Computed values

Formula  Space group  System  Theory  Remark  Substitution energy [eV]
Ag2HgSiSSe3  Cm, monoclinic  Br-for-S substitution, 1 in every 4 substituted  MACE-MPA-0 (machine-learned potential)  -  -0.1
KNaCuAs  P21/m  Cd substituting for Cu, 1 in 8  DFT (PBEsol)  -  0.6
Na5CuO2S  P4/mmm, tetragonal  Mg-for-Cu substitution, 1 in every 4 substituted  r2SCAN meta-GGA  -  -0.5
Yb3Cu4Si4  C2/m  Al substituting for Si (6-fold site), 1 in 12  HSE06 hybrid DFT  doubtful: it includes the strain energy of another functional's geometry  0.3
InAl3N2P2  P3m1, trigonal  Si-for-Al substitution (site 2 of 3), 1 in every 12 substituted  HSE06 hybrid DFT  doubtful: it includes the strain energy of another functional's geometry  2.5
V8W  I4/mmm  Mn substituting for V (14-fold site), 1 in 24  MACE-MPA-0 (machine-learned potential)  -  -0.7
Ti2Co3Al  Cmmm, orthorhombic  Mo-for-Ti substitution, 1 in every 8 substituted  r2SCAN meta-GGA  -  1.3
Ti4Rh3Co  P4/mmm, tetragonal  Hf-for-Ti substitution (13-fold site), 1 in every 16 substituted  r²SCAN+rVV10  doubtful: it includes the strain energy of another functional's geometry  0.2
Sr3Ir4Ga4  I-42m, tetragonal  Si-for-Ga substitution, 1 in every 12 substituted  PET-MAD-S 1.6 (machine-learned potential)  -  -0.8
Mn2AlB2 MAB phase  -  Pd-for-Al substitution, 1 in every 5 substituted  r²SCAN+rVV10  doubtful: it includes the strain energy of another functional's geometry  0.0
BaSbAs  P3m1  Si substituting for As, 1 in 9  r²SCAN+rVV10  -  1.0
Mg13Ag2  P-1, triclinic  Cu-for-Ag substitution, 1 in every 6 substituted  PET-OMat-S (machine-learned potential)  -  0.4
Ba3Sn2O7  I4/mmm, tetragonal  Cr-for-Sn substitution, 1 in every 4 substituted  HSE06 hybrid DFT  doubtful: it includes the strain energy of another functional's geometry  -0.2
L10 MnAl  -  Ta-for-Mn substitution, 1 in every 16 substituted  r2SCAN meta-GGA  -  0.6
H4CdCN2OCl2  P-1, triclinic  Se-for-Cl substitution (2-fold site), 1 in every 8 substituted  rVV10  doubtful: the cell isn't fully relaxed  2.7
chalcopyrite ZnSnAs2  -  Cd-for-Zn substitution, 1 in every 8 substituted  PET-OMat-S (machine-learned potential)  -  0.3
ScSbO4  I4_1md, tetragonal  Ge-for-Sb substitution, 1 in every 4 substituted  PET-OMat-S (machine-learned potential)  -  1.5
Zn2HfO4  Imma, orthorhombic  Sb-for-Zn substitution (4-fold site), 1 in every 8 substituted  MACE-MPA-0 (machine-learned potential)  -  2.6
GaAl2AsSb2  I-4m2, tetragonal  Sn-for-Ga substitution, 1 in every 5 substituted  optB88-vdW  doubtful: it includes the strain energy of another functional's geometry  1.1
TiIrCoAl  F-43m, cubic  Pt-for-Ir substitution, 1 in every 8 substituted  r2SCAN meta-GGA  -  0.0
Sc5Al3N8  P2/m  P substituting for N (site 2 of 4), 1 in 16  BLYP  doubtful: it includes the strain energy of another functional's geometry  4.1
Ba4Mg2RhCu  P-6m2  Ag substituting for Cu, 1 in 4  HSE06 hybrid DFT  -  -0.4
MAX-phase Nb2GaC  -  O-for-C substitution, 1 in every 8 substituted  HSE06 hybrid DFT  -  -0.7
GeSi4  I4_1/a, tetragonal  As-for-Ge substitution, 1 in every 8 substituted  r²SCAN+SOC  -  0.5
β′-Mg9Si5  -  Ni-for-Mg substitution (11-fold site), 1 in every 18 substituted  DFT-LDA  doubtful: it includes the strain energy of another functional's geometry  0.9
Pb3SnSe2Te2  P4mm  Ag substituting for Sn, 1 in 4  MACE-MPA-0 (machine-learned potential)  doubtful: it includes the strain energy of another functional's geometry  0.6
Bi2O2Se  I4/mmm, tetragonal  In-for-Bi substitution, 1 in every 10 substituted  r2SCAN meta-GGA  -  -0.4
Hf2PdSi2  C2/m, monoclinic  As-for-Si substitution (next to 5 Hf, 3 Pd and 1 Si), 1 in every 12 substituted  BEEF-vdW  doubtful: it includes the strain energy of another functional's geometry  0.7
Rb2Po3  Cc, monoclinic  Ba-for-Rb substitution (site 2 of 2), 1 in every 12 substituted  vdW-DF  doubtful: it includes the strain energy of another functional's geometry  -1.5
NaLaHf2O6  Imm2, orthorhombic  Sb-for-Hf substitution, 1 in every 8 substituted  HSE06 hybrid DFT  doubtful: it includes the strain energy of another functional's geometry  8.5
Ga6P4AsSb  Pm, monoclinic  Te-for-As substitution, 1 in every 4 substituted  BEEF-vdW  doubtful: it includes the strain energy of another functional's geometry  0.9
HfW2MoSi8  Fmmm, orthorhombic  Al-for-Si substitution (next to 1 Mo, 5 Si and 4 W), 1 in every 16 substituted  HSE06 hybrid DFT  doubtful: it includes the strain energy of another functional's geometry  0.2